Computed values

formula & space group & case & functional & remark & substitutional energy [eV] \\
\hline
Cs5KBi2 & P-6m2 & Ba substituting for K, 1 in 4 & r2SCAN meta-GGA & - & -0.18 \\
Nb3MoN4 & P-6m2 & carbon atom occupying a nitrogen lattice site (next to 6 Nb), 1 in 16 & r2SCAN meta-GGA & - & 1.09 \\
In4GaAl3P8 & Cm & Ge substituting for Al (site 2 of 2), 1 in 6 & DFT (PBEsol) & - & 1.86 \\
YWN2 & Pnma & carbon atom occupying a nitrogen lattice site (next to 3 W and 3 Y), 1 in 16 & HSE06 hybrid DFT & - & 1.88 \\
A15 Mo3Si & Pm-3n & Ta substituting for Mo, 1 in 24 & r2SCAN meta-GGA & - & -0.31 \\
Ba2Bi2O2Se3 & C2/m & Ge substituting for Bi, 1 in 6 & SevenNet-l3i5 (machine-learned potential) & - & 0.08 \\
Ni2AuIn & P4/mmm & copper atom occupying a gold lattice site, 1 in 8 & HSE06 hybrid DFT & - & 0.22 \\
CoMn2TiO6 & R3 & cadmium atom occupying a manganese lattice site (site 1 of 2), 1 in 8 & N12 & doubtful & 2.15 \\